Computed values

Calculations on Co4AsP3Se4 [Cm, #8] with PET-MAD-S 1.6 (machine-learned potential) yield a lowest ω_opt(Γ) (< 0 if imaginary) of 147.9 cm-1.
Calculations on Mo4Co3Cu3 [P3m1, #156] with MACE-MPA-0 (machine-learned potential) yield a lowest ω_opt(Γ) (< 0 if imaginary) of -42.38 cm-1.
Calculations on LaOs2In2B [P4/mmm, #123] with PET-OMat-S (machine-learned potential) yield a lowest ω_opt(Γ) (< 0 if imaginary) of 46.37 cm-1.
Calculations on TiTa4Mo [F-43m, #216] with vdW-DF2 yield a lowest ω_opt(Γ) (< 0 if imaginary) of 49.90 cm-1.
Calculations on ScAl2B6 [P6/mmm, #191] with MACE-MPA-0 (machine-learned potential) yield a lowest ω_opt(Γ) (< 0 if imaginary) of 214.6 cm-1.
With PET-MAD-S 1.6 (machine-learned potential), we obtain for TaNbN2 [P3m1, #156] a lowest ω_opt(Γ) (< 0 if imaginary) of 59.21 cm-1.
Calculations on ZrHf2S [Cmcm, #63] with DFT (PBEsol) yield a lowest ω_opt(Γ) (< 0 if imaginary) of 72.70 cm-1.
Calculations on Cs2AgRhF6 [Fm-3m] with PET-MAD-S 1.6 (machine-learned potential) yield a lowest ω_opt(Γ) (< 0 if imaginary) of 69.62 cm-1.
Calculations on FeCoNi2 [Pmm2] with MACE-MPA-0 (machine-learned potential) yield a lowest ω_opt(Γ) (< 0 if imaginary) of 140.5 cm-1.
Calculations on Ca2PtNiO6 [R-3, #148] with MACE-MPA-0 (machine-learned potential) yield a lowest ω_opt(Γ) (< 0 if imaginary) of -62.25 cm-1.
Calculations on CoAuSn6 [R-3] with SevenNet-0 (machine-learned potential) yield a lowest ω_opt(Γ) (< 0 if imaginary) of 37.40 cm-1.
With DFT (PBEsol), we obtain for BaYAlO4 [I4mm, #107] a lowest ω_opt(Γ) (< 0 if imaginary) of 89.51 cm-1.
Calculations on C10H4Br2N4S4 [P21/c, #14] (at 3 GPa) with rVV10 yield a lowest ω_opt(Γ) (< 0 if imaginary) of 37.90 cm-1.
Calculations on BaMnWO6 [P312, #149] with DFT (PBEsol) yield a lowest ω_opt(Γ) (< 0 if imaginary) of 68.92 cm-1.
Calculations on Co3PO7 [R3m, #160] with SevenNet-0 (machine-learned potential) (remark: not the ground state) yield a lowest ω_opt(Γ) (< 0 if imaginary) of -38.84 cm-1.
With DFT (PBEsol), we obtain for Cu2HgSiSSe3 [Cm, #8] a lowest ω_opt(Γ) (< 0 if imaginary) of 34.05 cm-1.